{"compound": "Ba2SrZr3O9", "space_group": "P4/mmm", "method": "SevenNet-l3i5 (machine-learned potential)", "remark": "without LO-TO splitting", "ω_max(Γ) [1/cm]": 740}
{"compound": "VH2 (vanadium dihydride)", "space_group": "Fm-3m", "system": "lattice fixed to that of TiH2", "method": "PBEsol", "remark": "without LO-TO splitting", "ω_max(Γ) [1/cm]": 1178}
{"compound": "cubic lead titanate", "space_group": "Pm-3m", "system": "initialized in Pm-3m symmetry", "method": "LDA", "remark": "without LO-TO splitting", "ω_max(Γ) [1/cm]": 509, "experimental value": "PbTiO3 (tetragonal, P4mm): highest zone-centre phonon 794 cm⁻¹ (single crystal, A1(LO3) mode, Raman)"}
{"compound": "CdHgCl2Br2", "space_group": "P21/m", "method": "PET-OMat-S+D3(BJ) (machine-learned potential)", "remark": "without LO-TO splitting", "ω_max(Γ) [1/cm]": 208}
{"compound": "YCd2Si2", "space_group": "P-3m1", "method": "PET-OMat-S (machine-learned potential)", "remark": "without LO-TO splitting", "ω_max(Γ) [1/cm]": 272}
{"compound": "LuAgSeTe", "space_group": "R3m", "method": "PET-OMat-S+D3(BJ) (machine-learned potential)", "remark": "without LO-TO splitting", "ω_max(Γ) [1/cm]": 152}
{"compound": "ordered InSe0.5S0.5", "space_group": "R3m", "system": "sheared by +3.38% between the [1-100] and [0001] axes", "method": "SevenNet-l3i5+D3(BJ) (machine-learned potential)", "remark": "without LO-TO splitting", "ω_max(Γ) [1/cm]": 263}
{"compound": "AuCd", "space_group": "P6_3/mmc", "method": "PET-OMat-S (machine-learned potential)", "remark": "without LO-TO splitting", "ω_max(Γ) [1/cm]": 155}
{"compound": "hexagonal close-packed nickel", "method": "EAM (force field)", "remark": "without LO-TO splitting", "ω_max(Γ) [1/cm]": 309}
{"compound": "B1 lanthanum arsenide", "system": "+4.5% biaxial strain parallel to (001), zero out-of-plane strain", "method": "PBE", "remark": "without LO-TO splitting", "ω_max(Γ) [1/cm]": 129}
{"compound": "BaCaNb2O6", "space_group": "Imm2", "method": "MACE-MPA-0 (machine-learned potential)", "remark": "without LO-TO splitting", "ω_max(Γ) [1/cm]": 625}
{"compound": "KLiTe", "space_group": "P4/nmm", "system": "(001)-plane biaxial strain: -2%", "method": "SevenNet-l3i5 (machine-learned potential)", "remark": "without LO-TO splitting", "ω_max(Γ) [1/cm]": 291}
{"compound": "HfTa3O8", "space_group": "Cmmm", "method": "SevenNet-l3i5 (machine-learned potential)", "remark": "without LO-TO splitting", "ω_max(Γ) [1/cm]": 489}
{"compound": "YHf2Zr", "space_group": "Pmm2", "system": "uniaxial [001] strain of +2.4%", "method": "PET-MAD-S 1.6 (machine-learned potential)", "remark": "without LO-TO splitting", "ω_max(Γ) [1/cm]": 171}
{"compound": "CrMnS2", "space_group": "Imm2", "method": "MACE-MPA-0 (machine-learned potential)", "remark": "without LO-TO splitting", "ω_max(Γ) [1/cm]": 246}
{"compound": "Pt3Zn3Sn2", "space_group": "Pm", "method": "SevenNet-0 (machine-learned potential)", "remark": "without LO-TO splitting", "ω_max(Γ) [1/cm]": 217}